Simulation summary

We ran r2SCAN meta-GGA on RhAsO$_{4}$ (I4$_{1}$md) and found that its ion-clamped dielectric constant is 7.46, its ionic dielectric constant is 17.4, its refractive index (RI) is 2.73, its birefringence is 0.317, its below-bandgap Fresnel reflectance is 0.215 and its optical polarizability is 9.77 Å³ per formula unit.

We ran HSE06 hybrid DFT on WMoSeS$_{3}$ (P-6m2) and found that its ion-clamped dielectric constant is 11.1, its refractive index (RI) is 3.34, its birefringence is 1.384, its below-bandgap Fresnel reflectance is 0.290 and its optical polarizability is 20.7 Å³ per formula unit.

When La$_{3}$BiO$_{7}$ (Cmcm) is calculated with r2SCAN meta-GGA, the ion-clamped dielectric constant is 4.61, the ionic dielectric constant is 28.1, the refractive index (RI) is 2.15, the birefringence is 0.060, the below-bandgap Fresnel reflectance is 0.133 and the optical polarizability is 22.5 Å³ per formula unit.

We ran HSE06 hybrid DFT on Rb$_{2}$AgI$_{3}$ (Pnma) and found that its ion-clamped dielectric constant is 3.29, its refractive index (RI) is 1.81, its birefringence is 0.033, its below-bandgap Fresnel reflectance is 0.084 and its optical polarizability is 25.3 Å³ per formula unit.